| Formula | System | Method | d(C–H) at the TS (bond formed) [angstrom] | TS bond length of the Ga–C bond that is cleaved [angstrom] | TS bond length of the Bi–H bond that is cleaved [angstrom] | Lower bound on the size of the imaginary frequency along the reaction coordinate at the TS [cm⁻¹] |
|---|---|---|---|---|---|---|
| otherwise clean GaAs(110) | reaction CH3* + H* → CH4(g) (recombinative desorption) at two bonded surface atoms (Ga-CH3 and Bi-H), 1.35 nm² cell | r2SCAN+rVV10 | 1.62 | 2.14 | 2.13 | 1054 |